| crystal | space group | case | theory | remark | result |
|---|---|---|---|---|---|
| trigonal Hg$_{2}$ZnSTe$_{2}$(11$\bar{2}$0) | P3m1 | 6.5 Å thick film | GGA-PBEsol | - | calculated lowest direct band-gap energy E$_{dir}$ 1.038 eV |
| Ti2VMo2 | R-3m | - | BLYP | - | DOS near E$_{F}$ (about ±0.4 eV) 1.249 states/eV per atom |
| Pd6Al5 | Immm | (001) surface, 6.4 Å film | r²SCAN | doubtful | DOS near E$_{F}$ (about ±0.2 eV) 0.389 states/eV per atom |
| cubic CrAl | Fd$\bar{3}$m | neutral vacancy on the Cr sublattice, cell size N$_{atoms}$ = 32 | mBJ | doubtful: the moment doesn't fit the electron count, so bands are partly filled on this k-mesh | M$_{tot}$ per cell 4.35 μB; largest single-site spin moment (m$_{max}$) 2.191 μB |